[DFT (PBEsol)] Ti3PtSi4 [Pm, no. 6]: lattice parameter a = 4.922 angstrom, unit cell dimension b = 3.716 angstrom, c-axis lattice parameter = 6.332 angstrom, mass density = 6.469 g cm⁻³, average nearest-neighbor distance ⟨d_NN⟩ = 2.463 angstrom, angle between the a and c axes of the conventional cell = 91.59 deg